DFT results

| crystal | system | theory | remark | charge state stable throughout the band gap of amorphous In3GaZn2O8 [e] |
|---|---|---|---|---|
| O vacancy with added F near the amorphous Al2O3/amorphous In3GaZn2O8 interface | 0.4 angstroms inside the Al2O3 (amorphous) from interface 1 | r2SCAN | one site in one model; shallow levels aren't counted | 1 |
| O vacancy in the vicinity of the a-In3GaZn2O8/a-HfO2 interface | 0.5 angstroms inside the In3GaZn2O8 (amorphous) from interface 2 | HISS | one site in one model; shallow levels aren't counted; the defect moves or rebonds away from this site; a lower structure may be missing | 2 |